Computed values

## Ru2Al3 (I4/mmm), interstitial Cl diffusion, 1 bar Cl2 atmosphere, fastest transport direction, lying in the (001) plane, ideal dilute solution assumed, compound formation excluded
RPBE + harmonic transition-state theory on rescaled r2SCAN geometries and vibrations results
remark: not checked against measurements; reaching this path from the most stable site may cost more
log₁₀ of the permeability Φ (atoms m⁻¹ s⁻¹) at 100 °C: -62.8
log₁₀ of the permeability Φ (atoms m⁻¹ s⁻¹) at 400 °C: -27.1
log₁₀ of the permeability Φ (atoms m⁻¹ s⁻¹) at 800 °C: -10.6

## NiAl (Pm-3m), interstitial Br diffusion, HBr and H2 partial pressures of 1 bar each, dilute-solution approximation, compound formation neglected
r2SCAN + harmonic transition-state theory results
remark: not checked against measurements; the small cell strains the interstitial, raising its energy; the small cell strains the saddle, raising its energy
log₁₀ of the permeability Φ (atoms m⁻¹ s⁻¹) at 100 °C: -101.4
log₁₀ of the permeability Φ (atoms m⁻¹ s⁻¹) at 400 °C: -48.6
log₁₀ of the permeability Φ (atoms m⁻¹ s⁻¹) at 800 °C: -24.1

## IrAl (Pm-3m), H migration by the interstitial mechanism, no tunneling, under 1 bar of H2, as if the solution stayed dilute and no compound formed
RPBE + harmonic transition-state theory on rescaled r2SCAN geometries and vibrations results
remark: not checked against measurements; the real crystal is probably full of vacancies, unlike this ideal one
log₁₀ of the permeability Φ (atoms m⁻¹ s⁻¹) at 100 °C: -11.0
log₁₀ of the permeability Φ (atoms m⁻¹ s⁻¹) at 400 °C: 2.6
log₁₀ of the permeability Φ (atoms m⁻¹ s⁻¹) at 800 °C: 8.9

## Rh (Fm-3m), interstitial Cl diffusion, HCl and H2 partial pressures of 1 bar each, dilute-solution approximation, compound formation neglected
r2SCAN+rVV10 + harmonic transition-state theory on rescaled r2SCAN geometries and vibrations results
remark: not checked against measurements; the small cell strains the interstitial, raising its energy; the small cell strains the saddle, raising its energy
log₁₀ of the permeability Φ (atoms m⁻¹ s⁻¹) at 100 °C: -85.5
log₁₀ of the permeability Φ (atoms m⁻¹ s⁻¹) at 400 °C: -39.8
log₁₀ of the permeability Φ (atoms m⁻¹ s⁻¹) at 800 °C: -18.5

## RuAl (Pm-3m), interstitial Ar diffusion, Ar partial pressure 1 bar, ideal dilute solution model, compounds not considered
PBEsol + harmonic transition-state theory on rescaled r2SCAN geometries and vibrations results
remark: not checked against measurements; the small cell strains the interstitial, raising its energy; the small cell strains the saddle, raising its energy; the barrier differs much at the rougher settings that chose the path; rough, as the barrier is comparable to kT
log₁₀ of the permeability Φ (atoms m⁻¹ s⁻¹) at 100 °C: -138.2
log₁₀ of the permeability Φ (atoms m⁻¹ s⁻¹) at 400 °C: -69.7
log₁₀ of the permeability Φ (atoms m⁻¹ s⁻¹) at 800 °C: -37.9

## Ta (Im-3m), interstitial O diffusion, at 1 bar O2, assuming a dilute solution and no compound formation
r2SCAN+rVV10 + harmonic transition-state theory on rescaled r2SCAN geometries and vibrations results
remark: the same calculation in r2SCAN missed its lab check on diffusivities; beyond the dilute limit, so only a formal value
log₁₀ of the permeability Φ (atoms m⁻¹ s⁻¹) at 100 °C: 60.9
log₁₀ of the permeability Φ (atoms m⁻¹ s⁻¹) at 400 °C: 41.7
log₁₀ of the permeability Φ (atoms m⁻¹ s⁻¹) at 800 °C: 32.8

## TaN (P-6m2), He migration by the interstitial mechanism, in the fastest direction, along [001], under 1 bar of He, as if the solution stayed dilute and no compound formed
PBEsol + harmonic transition-state theory on rescaled r2SCAN geometries and vibrations results
remark: not checked against measurements
log₁₀ of the permeability Φ (atoms m⁻¹ s⁻¹) at 100 °C: -65.3
log₁₀ of the permeability Φ (atoms m⁻¹ s⁻¹) at 400 °C: -29.1
log₁₀ of the permeability Φ (atoms m⁻¹ s⁻¹) at 800 °C: -12.3

## W (Pm-3n), interstitial F diffusion, at 1 bar F2, assuming a dilute solution and no compound formation
r2SCAN+rVV10 + harmonic transition-state theory on rescaled r2SCAN geometries and vibrations results
remark: not checked against measurements
log₁₀ of the permeability Φ (atoms m⁻¹ s⁻¹) at 100 °C: -17.3
log₁₀ of the permeability Φ (atoms m⁻¹ s⁻¹) at 400 °C: -1.8
log₁₀ of the permeability Φ (atoms m⁻¹ s⁻¹) at 800 °C: 5.5